rock salt lithium iodide(1 1 0), 10.5 Å thin film | HSE | surface energy σ: 0.19 J/m²
In2Ga2S3Se3(1 0 0) in C2, 19.0 Å thin film | HSE (remark: doubtful: it includes the strain energy of another functional's geometry) | surface energy σ: 0.26 J/m²
NbCoCuIn(1 1 0) in F-43m, 4.3 Å thin film | GGA-PBEsol | surface energy σ: 1.78 J/m²
ScPd2In2 in P-3m1, (0001) surface, 5.5 Å film | GGA-PBEsol | surface energy σ: 1.06 J/m²
BaCu2P4(0 1 0) in Fddd, 5.0 Å thin film | r²SCAN | surface energy σ: 0.71 J/m²
V2Pd5(1 0 0) in C2/c, 12.1 Å thin film | MEAM (force field) | surface energy σ: 2.04 J/m²
V4Mo(0001) in R-3m, 8.7 Å thin film | HSE12s (remark: doubtful: it includes the strain energy of another functional's geometry) | surface energy σ: 3.10 J/m²
YMn4Si2(1 1 0) in Cmmm, 14.7 Å thin film | GGA-PBEsol | surface energy σ: 2.73 J/m²
Hf4TiZn5(1 0 1) in P4/mmm, 9.5 Å thin film | PET-OMat-S+D3(BJ) (machine-learned potential) | surface energy σ: 2.28 J/m²
KLiCrO4 in I-4, (100) surface, 5.5 Å film | HSE | surface energy σ: 0.15 J/m²
hexagonal Laves phase MgIr2(10-10), 13.4 Å thin film | r2SCAN+SOC (remark: doubtful: it includes the strain energy of another functional's geometry) | surface energy σ: 2.00 J/m²
Ca5Ag4Zn(1 0 1) in P4/mmm, 10.7 Å thin film | HSE (remark: doubtful: it includes the strain energy of another functional's geometry) | surface energy σ: 0.76 J/m²